1. Cu3Sr2O4Br2 (I4/mmm, #139): r²SCAN crystal density 4.85 g cm⁻³, energy above the convex hull of competing phases 6 meV/atom, cohesive energy 4.33 eV atom⁻¹
2. V2MgF6 (P1, #1): r2SCAN+U (remark: the magnetic order is undecided) max. atomic moment 2.30 μ_B, spontaneous magnetization 0.32 T, energy by which FM order is favored over the best competing order -21 meV per magnetic atom
3. Cd4Zn (P-3m1): r²SCAN formation energy from the elements 0.06 eV atom⁻¹
4. BaPN2I (C222_1, #20): HSE06 calculated direct band gap 3.31 eV